Calculated properties

formula  space group  case  functional  remark  result
4H-silicon carbide  -  Rh$_\text{Si}$ center, ground-state configuration in each charge state  DD-r2SCAN  not checked against measurements  minimum eigenvalue of the elastic dipole tensor P(q = -1), electron chemical potential at the VBM (positive for a defect that expands the host) 3.1 eV; second-largest principal value of the elastic dipole tensor P$_{ij}$ at q = -1 with the Fermi level at the valence band edge (positive sign for expansion) 10.3 eV; P$_{max}$(q = -1, E$_{F}$ = E$_{VBM}$), largest eigenvalue of the elastic dipole tensor (positive = expansion) 15.0 eV
monoclinic HfO2  P21/c  interstitial W, in the lowest form on its migration path  r²SCAN  a rival form or path lies close; a doubtful electronic state; not checked against measurements  minimum eigenvalue of the elastic dipole tensor P(q = +2), electron chemical potential at the VBM (positive for a defect that expands the host) 9.1 eV; second-largest principal value of the elastic dipole tensor P$_{ij}$ at q = +2 with the Fermi level at the valence band edge (positive sign for expansion) 20.7 eV; P$_{max}$(q = +2, E$_{F}$ = E$_{VBM}$), largest eigenvalue of the elastic dipole tensor (positive = expansion) 23.3 eV